First-principles data

compound & space group & theory & remark & formation enthalpy [eV per atom] \\
\hline
ordered Zr0.5Ti2.5Te2 & No. 65 & BEEF-vdW & - & -0.54 \\
Ga2BAs2Sb & No. 44 & WC & - & -0.06 \\
ordered Ga0.75Al0.25P & No. 25 & LDA & doubtful: it includes the strain energy of another functional's geometry & -0.46 \\
CuSn2As3 & No. 9 & r²SCAN & - & -0.11 \\
Pd2MgCu3 & P4/mmm & HSE06 & - & -0.23 \\
CsNa2Bi & Pmmn & HSE06 & - & -0.45 \\
Zr2CoSi2 & Immm & r²SCAN+rVV10 & - & -0.89 \\
Ti3Ru4Cu & No. 47 & HSE06 & doubtful: it includes the strain energy of another functional's geometry & -0.64 \\